Calculations on substitutional W on an Ga site with added H near the amorphous HfO2/amorphous InGa3Zn2O8 interface (within non-crystalline InGa3Zn2O8, 5.8 Å from interface no. 1) with TASK (remark: one site in one model; shallow levels aren't counted; includes a wider rearrangement of the stack) yield a stable charge state at the VBM of amorphous InGa3Zn2O8 of 4 e and a stable charge q with the Fermi energy at the amorphous InGa3Zn2O8 conduction-band edge of 3 e. With TASK, we obtain for an O vacancy near the interface of amorphous Al2O3 on amorphous InGa3Zn2O8 (1.6 Å into the amorphous InGa3Zn2O8 from interface 2, at a site bonded to 1 Ga + 2 Zn) (remark: one site in one model; shallow levels aren't counted; includes a wider rearrangement of the stack; a lower structure may be missing) a stable charge state at the VBM of amorphous InGa3Zn2O8 of 2 e and a stable charge q with the Fermi energy at the amorphous InGa3Zn2O8 conduction-band edge of 0.00 e.